First-principles data

| Formula | Space group | Case | Theory | Remark | Computed E<sub>g</sub> [eV] |
|---|---|---|---|---|---|
| Ge7Sb | R3m | - | HSEsol | - | 0.00 |
| As3 Ga5 In2 N4 | Cm | - | HSE06 hybrid DFT | - | 0.00 |
| Na2TlSbSe4 | I-42m | on the lattice of Na2TlPSe4 | DD-RSH-CAM | - | 2.69 |
| F6 Mo1 Sr1 | C2/m | (100) in-plane biaxial strain of +1.5%, no out-of-plane cell relaxation | r2SCAN meta-GGA | doubtful: it relaxed to a cell whose proportions differ from the given one's by over 8% | 0.48 |
| H1 I2 K1 Sn1 | P2<sub>1</sub>/m | - | HSE06 hybrid DFT | - | 3.02 |
| Ba3 O2 Te1 | P-3m1 | - | HSE06 hybrid DFT | - | 1.29 |
| Al2 In1 Li3 Y6 | Immm | - | HSE06 hybrid DFT | - | 0.00 |
| As1 Ga2 In1 N2 | P3m1 | - | r2SCAN+D3(BJ) | - | 0.00 |
| Ba3 Si5 | P-62m | - | HSE06 hybrid DFT | - | 0.00 |
| Hf2 Mg3 Sc6 Ti1 | Cmmm | - | HISS+SOC | - | 0.00 |
| RbScSbH | P3m1 | - | DFT-LDA | doubtful: it relaxed to a cell whose proportions differ from the given one's by over 8% | 1.73 |
| Pd3Se2 | R32 | at 7.5 GPa | DFT (PBEsol) | - | 0.00 |